Calculated properties

At the LDA (VWN) level, L10 NiPd (remark: doubtful: it includes the strain energy of another functional's geometry) shows a mixing energy relative to Ni and Pd in the Fm3̄m structure of 49.30 meV/atom.
According to DFT-PBEsol, L12 Ni₃Pd has a mixing energy relative to Ni and Pd in the Fm3̄m structure of 35.35 meV/atom, a Poisson's ratio from the Hill-averaged bulk and shear moduli of 0.305, a longitudinal acoustic velocity (polycrystalline average) of 5.864 km s⁻¹, a transverse acoustic velocity v_T in polycrystalline form of 3.105 km s⁻¹ and an elastic-constant Debye temperature T_D of 457.2 K.